First-principles data

Calculations on an O atom (bonded to Si and Ti of the surface) of reacted O2 (split into 2 × O (on Si and Ti)) on clean C54 TiSi2(001) surface (adsorbed at a surface density of 0.64 × 10¹⁴ per cm²) with RPBE ΔSCF on r2SCAN+rVV10 geometries (remark: not checked against measurements; the thin slab distorts; the surface is metastable, as it has a lower form; other products may be lower) yield an O 1s BE shift from O with 2 bonded H neighbors in H2O vapor (WF of the adsorbate-free surface added) of -6.16 eV.